With MACE-MPA-0 (machine-learned potential), we obtain for 3C-barium ruthenate (4 GPa) a shear modulus (Hill average) of 66.86 GPa, a Young's modulus (Hill average) of 178.6 GPa, an elastic constant C11 of 250.7 GPa, an elastic constant C12 of 145.9 GPa, an elastic constant C44 of 78.72 GPa and a Poisson's ratio (Hill average) of 0.335.
Calculations on L10 PtMn with SevenNet-l3i5 (machine-learned potential) (remark: not the ground state) yield a shear modulus (Hill average) of 49.99 GPa, a Young's modulus (Hill average) of 138.3 GPa, an elastic constant C11 of 223.3 GPa, an elastic constant C12 of 161.9 GPa, an elastic constant C13 of 198.5 GPa and an elastic constant C33 of 259.6 GPa.